LDA predicts that BiLi4RbCsSb in Pmm2 has a shear modulus (Hill average) of 11.81 GPa, a Young's modulus (Hill average) of 29.30 GPa, a highest zone-centre vibration of the computed cell of 410.2 cm⁻¹, an energy of mixing from CsRbLi4Sb2 and CsRbLi4Bi2 in the Pmm2 structure of 0.355 meV/atom, a Poisson's ratio (Hill average) of 0.241 and a longitudinal speed of sound in a polycrystal of 2.901 km/s.
GGA-PBEsol predicts that NaRb5S2Te in P4/mmm has a shear modulus (Hill average) of 4.49 GPa, a Young's modulus (Hill average) of 12.08 GPa, an elastic constant C11 of 25.21 GPa, an elastic constant C12 of 3.11 GPa, an elastic constant C13 of 7.88 GPa and an elastic constant C33 of 29.83 GPa.
GGA-PBEsol gives Sr2AgCuSe4 in C2/m a shear modulus (Hill average) of 12.64 GPa, a Young's modulus (Hill average) of 34.49 GPa, a Poisson's ratio (Hill average) of 0.364, a longitudinal speed of sound in a polycrystal of 3.357 km/s, a transverse speed of sound in a polycrystal of 1.550 km/s and an elastic Debye temperature of 175.2 K.
PET-OMAD-S (machine-learned potential) predicts that AgTi2B2 in Cmmm has a shear modulus (Hill average) of 95.89 GPa, a Young's modulus (Hill average) of 238.2 GPa, a Poisson's ratio (Hill average) of 0.242, a longitudinal speed of sound in a polycrystal of 6.626 km/s, a transverse speed of sound in a polycrystal of 3.866 km/s and an elastic Debye temperature of 563.0 K.